First-principles data

Formula	Space group	Case	Functional	Remark	ΔEf [eV atom⁻¹]	lab value
WMoGeSi3	Cm, no. 8	-	PW91	doubtful: it includes the strain energy of another functional's geometry	-0.25	-
Sc2AlN3	C2/m, no. 12	-	PET-OMat-S (machine-learned potential)	-	-1.65	-
PdPt7GeSi7	P1, no. 1	-	DFT-PBEsol	-	-0.70	-
TiBrCl	P4/nmm, no. 129	-	PET-OMat-S (machine-learned potential)	-	-1.10	-
Rh3Co7Ru2	P321, no. 150	-	DFT-PBE	doubtful: it includes the strain energy of another functional's geometry	0.13	-
Mg4SnSi3N8	P3m1	-	MACE-MPA-0 (machine-learned potential)	-	-0.76	-
KLaTi2O6	Fm-3m	-	WC	-	-3.31	-
Ta2W3Ge2Si8	Fmm2, no. 42	-	r2SCAN+rVV10	-	-0.27	-
W2MoGe6	C222, no. 21	-	DFT-PBEsol	-	-0.03	-
InGaSe2	P-3m1	-	PBE+D3(BJ)	-	-0.50	-
ordered ZnS0.2Se0.8	I-4m2, no. 119	-	PET-MAD-S 1.6 (machine-learned potential)	-	-0.90	-
Li3YBi2	P-3m1, no. 164	-	DFT-PBEsol	doubtful: it includes the strain energy of another functional's geometry	-0.70	-
antimony sulfoiodide (SbSI)	Pnma, no. 62	-	PBE+D3	-	-0.49	SbSI (phase not stated): formation enthalpy -25.4 kcal/mol (vapour pressure measurement)
ScGaN2	P3m1	-	DFT-PBEsol	-	-1.12	-
HfZrVTiO8	Pm, no. 6	-	DFT-PBE	doubtful: it includes the strain energy of another functional's geometry	-3.01	-
chalcopyrite zinc germanium phosphide	I-42d, no. 122	-	revPBE	-	-0.23	formation enthalpy -96.7 kJ/mol
ordered InP0.5As0.5	P3m1, no. 156	-	DFT-PBE	-	-0.24	-
Na4RuIrO6	C2, no. 5	-	MS2	doubtful: it includes the strain energy of another functional's geometry	-1.39	-
ordered InTe0.5S0.5	-	two-dimensional crystal	DFT (r2SCAN)	-	-0.56	-
CsTlF3	Fm-3m	-	PBEsol+D3(BJ)	-	-2.40	-
YFeNiPt3	P-6m2, no. 187	-	DFT-PBEsol	-	-0.53	-
Cs2Na2PBr	P4mm	-	DFT-PBE	-	-0.78	-
CoNiGeSi3	R3m, no. 160	-	DFT-PBEsol	-	-0.43	-
Ta2CN	Imm2, no. 44	-	DFT-PBEsol	-	-0.83	-
CrB-type tantalum monoboride	-	-	PET-MAD-S 1.6 (machine-learned potential)	-	-0.89	-
SnPt2Se6	C2/m	sheet, 1 layer	PBE+D3(BJ)	-	-0.26	-
ordered Ta0.5Nb0.5P	Imm2, no. 44	-	DFT (r2SCAN)	doubtful: it includes the strain energy of another functional's geometry	-1.07	-
YInP2	R-3m, no. 166	-	PET-OMat-S (machine-learned potential)	-	-0.70	-
Ca2SnO4	Pbam	-	DFT-PBEsol	doubtful: it includes the strain energy of another functional's geometry	-2.57	-
ordered Zr0.5Ti0.5O2	P21, no. 4	-	DFT-PBE	-	-3.20	Zr0.5Ti0.5O2 (Pbcn): formation enthalpy -3.4964 eV/atom (298 K)
RuPd2Bi3	R-3c, no. 167	-	PET-OMat-S (machine-learned potential)	-	-0.06	-
NbMoW2Se8	Pmm2, no. 25	-	PET-OMat-S (machine-learned potential)	doubtful: it includes the strain energy of another functional's geometry	-0.64	-